Computed values

formula	method	remark	result
gas-phase reaction Sb(tBu)Cl2 → SbCl2 + tBu	PBE0-D3(BJ)	-	Sb-L bond length in the reactant (L = leaving ligand, bound through C) 2.187 Å; total bond order to the leaving ligand (Wiberg-Mayer analysis) 0.85; relaxed force constant (1/compliance constant) of the scissile bond 172 N/m; sum of Bader atomic charges over the leaving ligand in the reactant -0.24 e; non-ZPE-corrected dissociation energy to fragments in their unrelaxed geometries 246 kJ/mol
gas-phase reaction SbH2Ph → SbH2 + Ph	PBE0-D3(BJ)	-	Sb-L bond length in the reactant (L = leaving ligand, bound through C) 2.146 Å; total bond order to the leaving ligand (Wiberg-Mayer analysis) 0.93; relaxed force constant (1/compliance constant) of the scissile bond 221 N/m; sum of Bader atomic charges over the leaving ligand in the reactant -0.36 e; non-ZPE-corrected dissociation energy to fragments in their unrelaxed geometries 292 kJ/mol
gas-phase reaction SbCl3(CO) → SbCl3 + CO	PBE0-D3(BJ)	a ligand is only loosely held	Sb-L bond length in the reactant (L = leaving ligand, bound through C) 3.302 Å; total bond order to the leaving ligand (Wiberg-Mayer analysis) 0.05; sum of Bader atomic charges over the leaving ligand in the reactant 0.01 e; non-ZPE-corrected dissociation energy to fragments in their unrelaxed geometries 13 kJ/mol
gas-phase reaction SbH2Et → SbH2 + Et	PBE0-D3(BJ)	-	Sb-L bond length in the reactant (L = leaving ligand, bound through C) 2.169 Å; total bond order to the leaving ligand (Wiberg-Mayer analysis) 0.96; relaxed force constant (1/compliance constant) of the scissile bond 195 N/m; sum of Bader atomic charges over the leaving ligand in the reactant -0.30 e; non-ZPE-corrected dissociation energy to fragments in their unrelaxed geometries 266 kJ/mol
the gas-phase reaction SbMe2(vinyl) → SbMe2 + vinyl	PBE0-D3(BJ)	-	Sb-L bond length in the reactant (L = leaving ligand, bound through C) 2.135 Å; total bond order to the leaving ligand (Wiberg-Mayer analysis) 0.92; relaxed force constant (1/compliance constant) of the scissile bond 225 N/m; sum of Bader atomic charges over the leaving ligand in the reactant -0.40 e; non-ZPE-corrected dissociation energy to fragments in their unrelaxed geometries 305 kJ/mol